DFT results

When CaAu$_2$P$_4$ (Fddd) is calculated with r2SCAN meta-GGA, the interband ε2 (0.5 eV) is 0.10, the interband ε2 (0.75 eV) is 2.3, the interband ε2 (1 eV) is 1.2, the interband ε2 (1.25 eV) is 1.4, the interband ε2 (1.5 eV) is 2.5 and the interband ε2 (2 eV) is 5.4.
When SrAgCuSe$_2$ (C2/m) is calculated with r2SCAN shifted to the HSE06 gap, the calculated onset above band gap is 0.07 eV, the onset of direct absorption at 10 per μm is 2.73 eV, the direct absorption at 589 nm is 5.0 per μm and the efficiency of an ideal solar cell 0.5 μm thick by direct absorption is 30.4 %.
We ran r2SCAN meta-GGA on V$_6$Mo$_5$Pd (Immm) and found that its mean Bader charge (V) is 0.73 e, its mean Bader charge (Mo) is -0.60 e and its mean Bader charge (Pd) is -1.36 e.
When Ca$_6$CuAg$_2$ (Immm) is calculated with r2SCAN meta-GGA, the formation energy is -0.10 eV per atom.
When Zr$_2$B (Cmcm) is calculated with r2SCAN meta-GGA, the reflectance (450 nm) is 43 %, the reflectance (550 nm) is 49 %, the reflectance (633 nm) is 54 % and the reflectance (650 nm) is 54 %.
When Sr3Pt2Sn3 (C2/m) is calculated with r2SCAN meta-GGA, the states at Fermi level with spin-orbit coupling is 0.49 per eV per atom.
When Gd$_2$Re$_3$Si$_5$ (P4/mnc) is calculated with r2SCAN meta-GGA, the electrons per atom (filled shells, Gd 5d) is 2.3, the band centre from the Fermi level (filled shells, Gd 5d) is -3.05 eV, the electrons per atom (filled shells, Gd 4f) is 7.1, the band centre from the Fermi level (filled shells, Gd 4f) is -4.99 eV, the electrons per atom (filled shells, Re 5d) is 6.2 and the band centre from the Fermi level (filled shells, Re 5d) is -2.79 eV.
We ran r2SCAN meta-GGA on Ca3Ag2In9 (Immm) and found that its elastic constant (C11) is 87.2 GPa, its elastic constant (C12) is 52.6 GPa, its elastic constant (C13) is 25.4 GPa, its elastic constant (C22) is 73.8 GPa, its elastic constant (C23) is 29.4 GPa and its elastic constant (C33) is 84.4 GPa.
We ran r2SCAN meta-GGA on Ir4PtGa5 (P4/mmm) and found that its shear modulus is 60.2 GPa, its Young's modulus is 166 GPa, its Poisson ratio is 0.38, its density is 15.5 g/cm³, its hydrostatic bulk modulus is 230 GPa and its universal anisotropy index is 1.3.
We ran r2SCAN+rVV10 on KAuPaTe$_3$ (Cmcm) and found that its volume is 32.4 Å³ per atom.
When Ca$_2$Pd$_4$GeSb$_3$ (P$\bar{4}$m2) is calculated with r2SCAN meta-GGA, the electrons per atom (filled shells, Sb 5s) is 1.6, the band centre from the Fermi level (filled shells, Sb 5s) is -9.85 eV, the electrons per atom (filled shells, Sb 5p) is 3.7 and the band centre from the Fermi level (filled shells, Sb 5p) is -3.39 eV.
When CoIrO$_4$ (Cmmm) is calculated with r2SCAN+U, the magnetic moment is 0.32 μB per atom.
When LaMo3(BO3)4 (R32) is calculated with r2SCAN+U, the mean Bader basin volume (La) is 18.7 Å³, the mean Bader basin volume (Mo) is 12.7 Å³, the mean Bader basin volume (B) is 1.5 Å³ and the mean Bader basin volume (O) is 13.6 Å³.
We ran r2SCAN+U shifted to the HSE06 gap on La2CoInO6 (P21/c) and found that its onset of direct absorption at 1 per μm is 4.10 eV, its calculated onset above band gap is 0.31 eV, its onset of direct absorption at 10 per μm is 4.41 eV, its direct absorption at 589 nm is 0.00 per μm and its efficiency of an ideal solar cell 0.5 μm thick by direct absorption is 0.0 %.
We ran r2SCAN meta-GGA on Zr$_2$Ti$_4$In$_3$N$_3$ (C2/c) and found that its resistivity times mean free path along worst axis is 26.2 ×10⁻¹⁶ Ω m².
We ran r2SCAN+rVV10 on RhVSe$_4$ (Cm) and found that its permittivity at 633 nm (ε1) is 13 and its permittivity at 633 nm (ε2) is 15.
When CaNi$_3$ZnAl (P2/m) is calculated with r2SCAN meta-GGA, the interband ε2 (3 eV) is 9.4 and the interband ε2 (5 eV) is 4.4.
When usovite-type Ba$_2$CaMnFe$_2$F$_{14}$ is calculated with r2SCAN+U, the nearest neighbours (Fe–F) is 1.91 Å, the nearest neighbours (Mn–F) is 2.04 Å, the nearest neighbours (Ca–F) is 2.23 Å and the nearest neighbours (Ba–F) is 2.67 Å.
We ran r2SCAN meta-GGA on La$_2$Ni$_5$Cu$_{12}$ (R$\bar{3}$m) and found that its states at the Fermi level is 0.44 per eV per atom.
When Ba$_6$Ga$_3$O (P2$_1$) is calculated with HSE06 hybrid DFT, the sizes of the largest moments within atomic spheres (Ga) is 0.22 μB.
When CsHg$_2$InBr$_8$ (P$\bar{1}$) is calculated with r2SCAN+rVV10, the nearest neighbours (Hg–Br) is 2.55 Å, the nearest neighbours (In–Br) is 2.55 Å and the nearest neighbours (Cs–Br) is 3.77 Å.
When BaCuF6 (R-3m) is calculated with r2SCAN meta-GGA, the states at the Fermi level is 0.56 per eV per atom.
We ran r2SCAN+rVV10 on Cs$_3$TlCe$_2$Se$_6$ (C2/m) and found that its mean Bader basin volume (Cs) is 38.6 Å³, its mean Bader basin volume (Tl) is 31.2 Å³, its mean Bader basin volume (Ce) is 20.2 Å³ and its mean Bader basin volume (Se) is 37.9 Å³.
We ran r2SCAN meta-GGA on Nb$_2$MoRu (Fm$\bar{3}$m) and found that its shear modulus is 108 GPa, its Young's modulus is 282 GPa, its Poisson ratio is 0.30, its density is 9.82 g/cm³, its hydrostatic bulk modulus is 241 GPa and its universal anisotropy index is 0.55.